First-principles data

## Re₃Ni (No. 194)
r²SCAN results
ρ(300 K): 9.2 uOhm cm

## KZnAs (P63/mmc)
r2SCAN+rVV10 results
density ρ: 3.87 g/cc
ΔE vs. competing phases: -100 meV/atom
atomisation energy per atom: 2.48 eV/atom

## YCuZnP₂ (No. 156)
r²SCAN results
remark: without LO-TO splitting
top zone-centre optical mode: 340 cm^-1

## trigonal potassium hexafluorogermanate
HSE results
calculated VBM–CBM gap: 8.84 eV

## Ta₄NiSi (No. 124), wavelength: 633, thickness: 10
r2SCAN, from the optical spectrum results
intraband plasma energy ħω_p: 2.56 eV

## WH2 (Fm-3m)
isotropic Eliashberg theory in r2SCAN results
isotropic Migdal–Eliashberg critical temperature: 12.1 K

## Ca₂YNbO₆ (No. 14)
r²SCAN results
E_form: -3.40 eV/atom

## scandium oxybromide (No. 12)
r2SCAN+D4 results
E_form: -3.06 eV/atom

## Sr2YSbO6 (Fm-3m)
r²SCAN results
high-frequency relative permittivity: 3.67
lowest optical phonon frequency ω_opt(Γ): -170 cm^-1
maximum phonon frequency ω_max at Γ (with NAC): 819 cm^-1

## NaInSe2 (R-3m)
r²SCAN results
mean refractive index change per unit pressure: 1.20 10⁻³ per GPa
largest stress-optical coefficient: 13.26 per TPa
largest longitudinal-mode acousto-optic figure of merit: 11.9 10⁻¹⁵ s³/kg

## zirconium tin carbide MAX phase
r²SCAN results
E_form: -0.88 eV/atom

## Nb4NiGe (P4/mcc)
r2SCAN, from the Fermi surface results
⟨ħω_p⟩: 2.51 eV

## TaH2 (Fm-3m)
r²SCAN results
shear modulus: 77 GPa
E-modulus: 206 GPa

## A15 niobium-tin
GGA-PBEsol results
net magnetic moment μ: 0.00 μ_B/atom

## L10 PtCd
r²SCAN results
density ρ: 15.01 g/cc
ΔE vs. competing phases: -56 meV/atom
atomisation energy per atom: 3.78 eV/atom
density of states at the Fermi level: 0.26 per eV per atom

## KGaGe (No. 194)
r2SCAN+rVV10 results
net magnetic moment μ: 0.00 μ_B/atom

## cesium lead iodide (No. 63)
HSE results
calculated VBM–CBM gap: 2.98 eV

## L12 scandium trialuminide
GGA-PBEsol results
thermal pressure coefficient at 300 K (PBEsol): 3.47 MPa/K

## Cs2LiLuCl6 (Fm-3m)
r2SCAN+rVV10 results
shear modulus: 15 GPa
E-modulus: 39 GPa

## Cs₂AgLuCl₆ (No. 225)
r2SCAN+rVV10 results
density ρ: 4.33 g/cc
ΔE vs. competing phases: -18 meV/atom
atomisation energy per atom: 3.93 eV/atom

## Li2SiF6 (P321)
r2SCAN+rVV10 results
ε_s: 5.7

## KSbS2 (R-3m)
r2SCAN+rVV10 results
net magnetic moment μ: 0.00 μ_B/atom

## LiAlGe (No. 216)
Boltzmann equation in r2SCAN results
average κ_L (r2SCAN, 300 K): 18.07 W/m-K

## LiCdSb (F-43m), (111) surface
r2SCAN+rVV10 results
remark: may be polar
specific surface energy: 0.55 J/m2

## Tl₂CdSnTe₄ (No. 121)
HSE results
calculated direct gap E_g^dir: 0.91 eV

## Cs₃CoF₆ (No. 225)
HSE results
calculated direct gap E_g^dir: 5.49 eV

## stannite copper magnesium tin sulfide
r²SCAN results
density ρ: 4.01 g/cc
ΔE vs. competing phases: 19 meV/atom
atomisation energy per atom: 3.80 eV/atom

## cubic cesium lead bromide
r2SCAN with spin-orbit coupling results
spin splitting at the top of the valence band with the r2SCAN meta-GGA: 0.000 meV
valence-band-edge Rashba constant calculated with r²SCAN: 0.00 eV Å
r2SCAN split-off energy at the conduction band minimum: 1.684 eV
r2SCAN spin splitting at the conduction band minimum: 0.000 meV
r2SCAN Rashba coefficient α_R at the CBM: 0.00 eV Å

## Tl2HgSiSe4 (I-42m)
HSE results
calculated direct gap E_g^dir: 1.32 eV

## Li₃LaSb₂ (No. 164)
r²SCAN results
net magnetic moment μ: 0.00 μ_B/atom

## Cs₂LiScI₆ (No. 225)
HSE results
calculated VBM–CBM gap: 3.23 eV

## fluorite-type ScH2 (Fm-3m)
r2SCAN with the coupling to phonons results
electronic specific heat coefficient γ calculated with r2SCAN: 2.07 mJ/(mol K²)